Formula & Space group & System & Theory & Result \\
\hline
rhombohedral BiSrO3 & No. 148 & - & HSE06 hybrid DFT & theoretical E_gap 1.5 eV \\
Ti2SiC MAX phase & - & - & GGA-PBEsol & E_form -0.9 eV/atom \\
orthorhombic Al2Te5 & No. 36 & biaxially strained by +2% in the (001) plane & rVV10 & mean atomic volume 34 Å^3/atom \\
HfAuAg & I4mm & - & BEEF-vdW & theoretical E_gap 0.0 eV \\